{"formula": "3C-carborundum", "sg": "F-43m, cubic", "case": "Ar_i center", "xc": "DD-RSH-CAM", "remark": "the carriers may be the host's own; a lower state may be missing; this method missed its lab check", "charge-state transition level (2+/1+) referenced to the VBM [eV]": 1.56, "charge-state transition level (2+/1+) under the CBM [eV]": 0.88, "charge-state transition level (1+/0) referenced to the VBM [eV]": 2.16, "charge-state transition level (1+/0) under the CBM [eV]": 0.28}
{"formula": "H interstitial inside the layer of free-standing monolayer 1T-ZrS2", "xc": "r²SCAN+rVV10 + spin-orbit coupling", "remark": "depends on the cell's size; the same atoms are lower as another defect; one charge is never the lowest in HSE06 (negative U); such values missed their lab check", "charge-state transition level (0/1-) referenced to the VBM [eV]": 0.68, "charge-state transition level (0/1-) under the CBM [eV]": 0.81, "ε(0/-1) vs. vacuum [eV]": -6.08}
{"formula": "2H-tungsten(IV) selenide", "case": "Hf_W center", "xc": "r²SCAN+rVV10 with HSE06 band edges", "remark": "spin-orbit coupling matters here, and is left out; less sure for a partly filled d or f shell", "charge-state transition level (1-/2-) referenced to the VBM [eV]": 0.78, "charge-state transition level (1-/2-) under the CBM [eV]": 0.73}
{"formula": "cassiterite (tin(IV) oxide)", "case": "C_O center", "xc": "r²SCAN with HSE06 band edges", "remark": "an unsure finite-size correction; the host's gap may be too narrow; the carriers probably lie mostly on the host's atoms", "charge-state transition level (6+/4+) referenced to the VBM [eV]": 1.00, "charge-state transition level (6+/4+) under the CBM [eV]": 1.85}
{"formula": "wurtzite aluminium nitride", "case": "Tc_Al center, most stable configuration of each charge state", "xc": "r²SCAN", "remark": "not checked against measurements", "charge-state transition level (2+/1+) referenced to the VBM [eV]": 1.50, "pressure coefficient of ε(+2/+1) − E_V [meV/GPa]": -5, "pressure coefficient of the (+2/+1) transition level relative to the conduction band, as depth below the CBM [meV/GPa]": 47}
{"formula": "zirconium(IV) oxide (ZrO2)", "sg": "Pca21, orthorhombic", "case": "Ar_i center", "xc": "DD-RSH-CAM", "remark": "the carriers may be the host's own; a lower state may be missing; a charge may not be stable; the guest may have taken a host atom's site; this method missed its lab check", "charge-state transition level (4+/2+) referenced to the VBM [eV]": 1.25, "charge-state transition level (4+/2+) under the CBM [eV]": 5.22}
{"formula": "corundum (aluminum(III) oxide)", "case": "Y_Al center, N↑ − N↓ equivalent to 1 μB at q = +1 and 0 μB at q = 0", "xc": "HSE", "charge-state transition level (1+/0) referenced to the VBM [eV]": 0.42, "charge-state transition level (1+/0) under the CBM [eV]": 7.69}
{"formula": "Mo_i in a-SiOCN:H (11% H)", "case": "cell average, taking the minimum-energy configuration from each cell", "xc": "PBEsol on r²SCAN geometries", "remark": "not checked against measurements; the glass is a bond-switching model", "charge-state transition level (2+/1+) referenced to the VBM [eV]": 0.90, "charge-state transition level (1+/0) referenced to the VBM [eV]": 1.86}
{"formula": "wurtzite ZnO", "sg": "P63mc", "case": "P on O's site", "xc": "DD-RSH-CAM", "remark": "the host's gap may be too wide; this method missed its lab check", "charge-state transition level (4+/0) referenced to the VBM [eV]": 2.53, "charge-state transition level (4+/0) under the CBM [eV]": 1.41, "charge-state transition level (0/1-) referenced to the VBM [eV]": 2.75, "charge-state transition level (0/1-) under the CBM [eV]": 1.19, "experimental value": "ZnO (P63mc): defect level above the valence band = 130 meV (for P, acceptor, P on O site), defect level above the valence band = 0.13 eV (for P, acceptor, O site)"}
{"formula": "diamond cubic elemental silicon", "sg": "Fd-3m, cubic", "case": "C_Si-H_i, N↑ − N↓ equivalent to 0 μB at q = +1 and 1 μB at q = 0", "xc": "r²SCAN", "remark": "one charge would lose its carrier to a band; this method missed its lab check", "charge-state transition level (1+/0) referenced to the VBM [eV]": -0.01, "charge-state transition level (1+/0) under the CBM [eV]": 0.79}
{"formula": "polar orthorhombic hafnium(IV) oxide", "sg": "Pca21, orthorhombic", "case": "Ar_i center", "xc": "r²SCAN with HSE06 band edges", "remark": "the carriers may be the host's own; a lower state may be missing; a charge may not be stable; the host's gap may be too narrow; the carriers probably lie mostly on the host's atoms; the guest may have taken a host atom's site", "charge-state transition level (3+/2+) referenced to the VBM [eV]": 0.55, "charge-state transition level (3+/2+) under the CBM [eV]": 5.53}
{"formula": "diamond-cubic Ge", "sg": "Fd-3m", "case": "Be on Ge's site", "xc": "DD-RSH-CAM + a hydrogenic model with r²SCAN's band mass", "remark": "an unsure finite-size correction; spin-orbit coupling matters here, and is left out; this method missed its lab check", "charge-state transition level (0/1-) referenced to the VBM [eV]": 0.01, "charge-state transition level (0/1-) under the CBM [eV]": 0.70, "charge-state transition level (1-/2-) referenced to the VBM [eV]": 0.05, "charge-state transition level (1-/2-) under the CBM [eV]": 0.67, "experimental value": "Ge (Fd-3m): defect level above the valence band = 0.06 eV (for Be, acceptor), defect level above the valence band = 0.023 eV (for Be, acceptor), defect level above the valence band = 24.81 meV (for Be, double acceptor, first level, optical ionisation), defect level above the valence band = 0.06 eV (for Be, substitutional, double acceptor (2-/-))"}
{"formula": "hexagonal La2O3", "sg": "P-3m1", "case": "interstitial C", "xc": "HSE", "remark": "r2SCAN misplaces the host's 4f levels; a lower state may be missing; the host's gap may be too narrow; this method missed its lab check", "charge-state transition level (4+/2+) referenced to the VBM [eV]": 2.96, "charge-state transition level (4+/2+) under the CBM [eV]": 2.31, "charge-state transition level (2+/0) referenced to the VBM [eV]": 3.00, "charge-state transition level (2+/0) under the CBM [eV]": 2.27}
{"formula": "ferroelectric lithium metaniobate", "case": "As_Nb center", "xc": "HSE", "remark": "the carriers may be the host's own; a charge may not be stable; the host's gap is unsure", "charge-state transition level (4+/2+) referenced to the VBM [eV]": 1.41, "charge-state transition level (4+/2+) under the CBM [eV]": 3.82, "charge-state transition level (2+/0) referenced to the VBM [eV]": 1.43, "charge-state transition level (2+/0) under the CBM [eV]": 3.80}
{"formula": "indium gallium zinc oxide (InGaZnO4)", "sg": "P2/m, monoclinic", "case": "v_Ga-H_i, cation-ordered structure, total magnetic moment 0 μB for q = 0 and 1 μB for q = -1, metastable configuration at q = 0", "xc": "r²SCAN", "remark": "one charge is never the lowest (negative U); a lower electronic state was found; this method missed its lab check", "charge-state transition level (0/1-) referenced to the VBM [eV]": 0.09, "charge-state transition level (0/1-) under the CBM [eV]": 1.70}
{"formula": "tetragonal BaTiO3", "sg": "P4mm", "case": "interstitial P", "xc": "DD-RSH-CAM", "remark": "the perfect host is probably unstable at 0 K; a lower state may be missing; an unsure finite-size correction; this method missed its lab check", "charge-state transition level (5+/3+) referenced to the VBM [eV]": 2.56, "charge-state transition level (5+/3+) under the CBM [eV]": 1.80}